DFT (r2SCAN) predicts that Ra4ScWReO12 [R3m] has a m_h* (ab plane) of 3.7 m₀ and a hole effective mass along the c axis of 41 m₀. r²SCAN+U gives trigonal CoSbAsO₆ [P3̄1c] a m_h* (ab plane) of 5.3 m₀ and a hole effective mass along the c axis of 15 m₀. DFT (r2SCAN) gives Ba3NpTi2O9 [P-3m1] a m_h* (ab plane) of 8.9 m₀ and a hole effective mass along the c axis of 24 m₀. DFT (r2SCAN) gives trigonal CaPdIrO₆ [P3̄1c] a m_h* (ab plane) of 3.1 m₀ and a hole effective mass along the c axis of 48 m₀. r²SCAN+rVV10 gives trigonal CsKNaSb [P3̄m1] a m_h* (ab plane) of 2.1 m₀ and a hole effective mass along the c axis of 4.6 m₀. r²SCAN+rVV10 predicts that monoclinic RbK₅Br₆ [C2/m] has a hole effective mass m_h* at 4° to the [101] axis of 3.0 m₀, an effective mass of holes in the b direction of 3.0 m₀ and a hole effective mass m_h* at 4° to the [101̄] axis of 3.1 m₀. DFT (r2SCAN) predicts that WO3 [Cmcm] has a hole effective mass along the c axis of 1.5 m₀, an effective mass of holes in the b direction of 1.7 m₀ and a hole effective mass along a of 1.9 m₀. r²SCAN+rVV10 gives rhombohedral K₂TlLaBr₆ [R3] a m_h* (ab plane) of 2.0 m₀ and a hole effective mass along the c axis of 6.1 m₀. r²SCAN+rVV10 gives NH4CH2NS2 [Pca21] a hole effective mass along the c axis of 1.7 m₀, an effective mass of holes in the b direction of 2.8 m₀ and a hole effective mass along a of 10 m₀. DFT (r2SCAN) gives orthorhombic CdZr₂TeO₈ [Cmmm] an effective mass of holes in the b direction of 0.58 m₀, a hole effective mass along the c axis of 1.0 m₀ and a hole effective mass along a of 19 m₀. r²SCAN+U gives triclinic MgZnNiMnTi₄O₁₂ [P1] an effective hole mass along a direction 18° from the a axis of 13 m₀ and a hole effective mass at 18° from the c axis of 28 m₀. r²SCAN+rVV10 predicts that monoclinic KTl₂Cl₄ [C2/m] has an effective mass of holes in the b direction of 1.2 m₀, an effective mass of holes at 8° to the ab-plane normal of 2.7 m₀ and an effective hole mass along a direction 8° from the a axis of 45 m₀. DFT (r2SCAN) gives TlZnScF6 [Imma] a hole effective mass along a of 1.3 m₀. r²SCAN+rVV10 gives orthorhombic FrLi₂Bi [Pmmn] a hole effective mass along a of 0.17 m₀, an effective mass of holes in the b direction of 0.67 m₀ and a hole effective mass along the c axis of 45 m₀. r²SCAN+U+rVV10 predicts that monoclinic CsIn₂TiBr₆ [Cm] has an effective mass of holes in the b direction of 0.18 m₀, a hole effective mass at 4° from the normal to the bc plane of 0.52 m₀ and a hole effective mass at 4° from the c axis of 1.8 m₀. r²SCAN+rVV10 gives triclinic C₇H₉BrClNO₄ [P1̄] an effective hole mass along a direction 6° from the a axis of 2.1 m₀ and a m_h* (7° from b) of 7.7 m₀. r²SCAN+rVV10 gives CsKTcI6 [P312] a m_h* (ab plane) of 40 m₀ and a hole effective mass along the c axis of 17 m₀. r²SCAN+rVV10 predicts that triclinic C₂₀H₁₂N₂O₄Pb [P1̄] has a hole effective mass m_h* at 12° to the [11̄0] axis of 1.7 m₀, an effective hole mass along a direction 13° from the a axis of 17 m₀ and an effective mass of holes at 4° to the ab-plane normal of 37 m₀. r²SCAN+rVV10 predicts that triclinic C₁₄H₂₈CdN₂O₁₂S₂ [P1̄] has a m_h* along [11̄0] of 1.4 m₀. DFT (r2SCAN) predicts that triclinic SnP₂O₇ [P1̄] has a m_h* (13° from b) of 4.7 m₀, a hole effective mass at 13° from the normal to the bc plane of 11 m₀ and an effective mass of holes at 6° to the ab-plane normal of 17 m₀. r²SCAN+U predicts that MnGeF4 [Pmn21] has an effective mass of holes in the b direction of 1.4 m₀, a hole effective mass along a of 7.4 m₀ and a hole effective mass along the c axis of 10 m₀. r²SCAN+U predicts that triclinic CrTiO₃ [P1] has an effective hole mass along a direction 2° from the a axis of 5.0 m₀ and an effective mass of holes at 18° to the ab-plane normal of 10 m₀. DFT (r2SCAN) gives orthorhombic BaAl₄O₇ [Pnma] a hole effective mass along a of 0.62 m₀. DFT (r2SCAN) gives AgPtRhO4 [Imma] an effective mass of holes in the b direction of 2.3 m₀, a hole effective mass along the c axis of 4.0 m₀ and a hole effective mass along a of 7.5 m₀. DFT (r2SCAN) gives orthorhombic LiLa₄AlO₈ [Cmmm] an effective mass of holes in the b direction of 0.87 m₀, a hole effective mass along a of 6.2 m₀ and a hole effective mass along the c axis of 6.9 m₀. r²SCAN+rVV10 gives rhombohedral ThH₂Cl₂ [R3̄m] a m_h* (ab plane) of 0.85 m₀ and a hole effective mass along the c axis of 8.7 m₀. DFT (r2SCAN) predicts that CuAuAl2S4 [I-42m] has a m_h* (ab plane) of 1.3 m₀ and a hole effective mass along the c axis of 1.0 m₀. r²SCAN+U gives CrTiAsO6 [P-31c] a m_h* (ab plane) of 9.6 m₀ and a hole effective mass along the c axis of 3.1 m₀. r²SCAN+U+rVV10 gives tetragonal CsTl₂MnBr₅ [I4/mcm] a m_h* (ab plane) of 1.1 m₀ and a hole effective mass along the c axis of 14 m₀. r²SCAN+rVV10 predicts that monoclinic Ga₂TeSe₂ [Cc] has an effective mass of holes at 14° to the ab-plane normal of 0.40 m₀, an effective hole mass along a direction 14° from the a axis of 1.2 m₀ and an effective mass of holes in the b direction of 2.6 m₀. DFT (r2SCAN) gives Na3In3HfS8 [R-3m] a m_h* (ab plane) of 0.77 m₀ and a hole effective mass along the c axis of 8.3 m₀. r²SCAN+rVV10 predicts that monoclinic La₂AsN [P2/c] has an effective hole mass along a direction 18° from the a axis of 0.43 m₀, an effective mass of holes at 18° to the ab-plane normal of 0.47 m₀ and an effective mass of holes in the b direction of 0.79 m₀.